DFT results

DFT-r2SCAN run on orthorhombic Mg8Ag2In (Imm2) finished: electrons per atom (filled shells, Ag 4d) = 9.9, band centre from the Fermi level (filled shells, Ag 4d) = -5.46 eV, electrons per atom (filled shells, In 5s) = 1.7, band centre from the Fermi level (filled shells, In 5s) = -6.03 eV, electrons per atom (filled shells, In 5p) = 4.0, band centre from the Fermi level (filled shells, In 5p) = -2.53 eV
r2SCAN+rVV10 run on rhombohedral Pd3Au3Te8 (R-3m) finished: electrons per atom (filled shells, Te 5p) = 4.2, band centre from the Fermi level (filled shells, Te 5p) = -3.54 eV
DFT-r2SCAN run on rhombohedral Li4In3RhO8 (R-3m) finished: electrons per atom (filled shells, In 5s) = 0.6, band centre from the valence band top (filled shells, In 5s) = -5.67 eV, electrons per atom (filled shells, In 5p) = 0.7, band centre from the valence band top (filled shells, In 5p) = -4.20 eV, electrons per atom (filled shells, Rh 4d) = 7.4, band centre from the valence band top (filled shells, Rh 4d) = -1.78 eV
DFT-r2SCAN run on orthorhombic RhPt3Ga2 (Pmc2_1) finished: electrons per atom (filled shells, Ga 4p) = 2.2, band centre from the Fermi level (filled shells, Ga 4p) = -4.57 eV